First-principles data

formula; system; method; remark; mean Born dynamical charge of hydrogen in the a direction [e]; mean hydrogen dynamical effective charge along the b axis [e]; Born effective charge along c averaged over all H ions [e]
Sc-substituted perovskite BaTiO3 (1 Sc_Ti + 1 H_i per 8 f.u.); lowest arrangement found, stress-free, space group P1, pseudocubic axes a ≤ b ≤ c; PBEsol on r2SCAN+rVV10 geometries; not checked against measurements; 0.37; 0.85; 0.42